Simulation summary

Within DFT-PBEsol, rutile TiO2 with 2 Ga for Ti and 1 O vacancy in 8 formula units (lowest arrangement found, stress-free, space group P1, the ideal rutile cell's axes a ≤ b) (remark: not checked against measurements; functionals disagree on whether it's polar; undoped rutile TiO2 comes out much too soft; includes local shifts around the defects) is found to have a mean Ti polar displacement ⟨ua⟩ of 0.074 angstrom, an average b-axis polar displacement of titanium atoms of 0.049 angstrom and a mean polar off-centring of titanium along the c axis of 0.074 angstrom.
Within RPBE ΔSCF on r²SCAN+rVV10 geometries, a surface Ni atom (bonded to 4 Si, and to Cl and Ta of the adsorbate; 0.4 Å above the adsorbate-free surface's top heavy atom) beside reacted TaCl5 (split into Cl3Ta (on Ni and Si) and 2 × Cl (on Si)) on bare NiSi (010) substrate (Pnma axes, b < a, c) (surface coverage 0.89 nm⁻²) (remark: its lab check passed, but had no case like this; the thin slab distorts; the surface is metastable, as it has a lower form; its calibration, in a metal, may not carry over; other products may be lower) is found to have a Ni 2p3/2 core-level binding energy (CLBE, Fermi-level reference, aligned to one measured peak) of 852.92 eV.
Within DFT-r2SCAN, heavily Cl-doped In₂O₃ (Ia-3) with 2.08% substitution on the O sublattice (9.5×10²⁰ cm⁻³) (neutral dopants in a periodic supercell, undoped r2SCAN lattice parameters, without SOC) (remark: not checked against measurements) is found to have a scattering potential of the dopant for conduction electrons (product of cell volume and r.m.s. matrix element, wave vector change 0.62 Å⁻¹, 1.21 eV from the band edge) of 16 eV Å³.
One N2 molecule in non-crystalline SiBCN with 8 atom % H (represented by Si₂₈B₂₄N₅₄C₈H₁₀) (energetically preferred site in one glass model, centered 3 Å from the nearest atom of the unperturbed network, closest approach N–H at 2.62 Å, guest at rest) was studied in r²SCAN+rVV10 (remark: the glass is a bond-switching model; for the intact gas, which may also react with the glass), where its overall charge on the molecule by Bader partitioning equals -0.04 e, its separation of the bonded atoms in the molecule equals 1.111 angstrom, its maximum displacement d_max of any glass atom equals 0.02 angstrom and its distortion energy of the glass matrix equals 0.01 eV.
Within r²SCAN with semicore states, an O atom (bonded to 1 In, 1 Ga and 1 Zn at 1.81 to 2.11 Å) in amorphous mixed oxide of indium, gallium and zinc in the atomic proportions 1:3:2 (no defects, quench #2) (remark: such values missed their lab check; a learned potential made the glass) is found to have a ¹⁷O quadrupole coupling constant (C_Q) of 2.86 MHz.
gaseous La(CF3)2⁻ (triplet, rearranged, anion of: bis(trifluoromethyl)lanthanum) was studied in ωB97X-D3(BJ), where its ZPE correction equals 0.555 eV.
Within transition-state theory on r²SCAN+rVV10, dichlorobis(cyclopentadienyl)hafnium adsorbed on amorphous WO₃ with 4.1 OH/nm² (model of the native oxide on W) (1.46 nm² periodic slab, gas held at 10 Pa) (remark: not checked against measurements; one patch of a glass that a learned potential made) is found to have a log10 of the fractional coverage of physisorbed or chemisorbed intact molecules in equilibrium with the gas at 250 °C, not counting reactions of -5.0.
Within HSE06-D3(BJ)//r²SCAN+rVV10, the reaction SiH2CH3* + H* → SiH2* + CH4(g) (elimination from an adsorbed fragment; the group's CH3 leaves with the other site's H) at neighbouring atoms of two dimers in one row (Ge-SiH2CH3 and Ge-H) on otherwise hydrogen-terminated Si(001) 2x1 surface (lateral cell area of 2.36 nm²) (remark: not checked against measurements; the path's product lies well above the lowest) is found to have an energy of reaction to the separated products of 2.15 eV, an E_rxn, adsorbed final state, no desorption of 1.97 eV and a desorption energy E_des (gaseous product) of 0.19 eV.
MoCl5 adsorbed on a full inhibitor layer of dichlorodimethylsilane (bound by SiMe2Cl2 + H* → SiC2H6Cl* + HCl; 3.6 per nm²) on amorphous Al₂O₃ with 7.2 OH/nm² (slab cell with a surface area of 1.11 nm²) was studied in transition-state theory on optB88-vdW//r²SCAN+rVV10 (remark: not checked against measurements; one patch of a glass that a learned potential made; the slab has a lower form; with estimated vibrations), where its log10 of the rate constant for non-dissociative desorption in s⁻¹ at 250 °C equals 11.5 and its log10 of the rate constant for non-dissociative desorption in s⁻¹ at 400 °C equals 12.7.
Within optB88-vdW//rev-vdW-DF2, *MoO₂Cl₂ → *MoOCl₂ + *O over Mo(321) (remark: the same calculation in rev-vdW-DF2 missed its lab check; it probably has a faster way to split) is found to have an activation energy (Ea) relative to the adsorbed reactant state of 0.29 eV and a TS energy vs. gas-phase reactant of -5.80 eV.
Within HSE06 on r²SCAN+rVV10 geometries, monoclinic (P21/c) Hf0.5Zr0.5O2 with N on 3.12% of the anion sites and compensating vacancies on 1.56% of the O sites (clamped to the polar phase's (001) plane at 0% biaxial strain, in its own lowest orientation, one quasi-random Hf16Zr16O61N2 cell) (remark: not checked against measurements) is found to have a computed E_gap (counting any defect levels) of 4.95 eV.
AlH₂(CH₃)* dissociation to AlH(CH₃)* + H* on the CoAl(110) surface exposing both Al and Co was studied in rev-vdW-DF2, where its r(Al···H) of the scissile bond in the transition structure equals 2.21 angstrom, its ν‡ (magnitude of the imaginary frequency, fixed slab) equals 289 cm^-1, its Bader charge on the adsorbate in the transition state (net) equals 0.46 e and its zero-point energy correction to the forward activation energy equals -0.03 eV.
Within PBEsol ΔSCF on r²SCAN geometries, a V(Si) center in 4H-SiC (4H polytype, charge -4, on the Si site with 4 C at 1.88 to 1.89 Å, atom: Si with 4 C at 1.77 to 1.92 Å, 3.0 Å from the defect) (remark: such values missed their lab check; the frozen core may make Si's shifts 10 to 20% too large) is found to have a Si 2p BE shift referenced to the same crystallographic site in the pristine host of -1.89 eV and a Si 2p core-level binding energy shift relative to the average over Si sites in the perfect crystal of -1.87 eV.
Within r²SCAN+rVV10//rev-vdW-DF2, an adlayer of atomic Ru on Al-terminated RuAl(100) (1.07 nm² cell) (remark: not checked against measurements; lies above a mixture of thinner and denser layers in rev-vdW-DF2) is found to have an integral formation energy per adsorbate at 18.6 nm⁻², Ru(s) reference of 0.62 eV.
Within HSE06 on r²SCAN geometries, an O atom (bonded to 2 In, 1 Ga and 1 Zn at 1.89 to 2.18 Å) in amorphous InGaZnO₄ generated with a cooling rate of 270 K/ps (no defects, quench #2) (remark: such values missed their lab check; a learned potential made the glass) is found to have a ¹⁷O quadrupole coupling constant (C_Q) of 2.52 MHz.
C₂H₆* → C₂H₅* + H* on the Si-terminated CoSi₂(111) surface was studied in r²SCAN+rVV10//rev-vdW-DF2 (remark: not checked against measurements), where its ΔE of reaction with adsorbates at infinite separation equals -0.37 eV.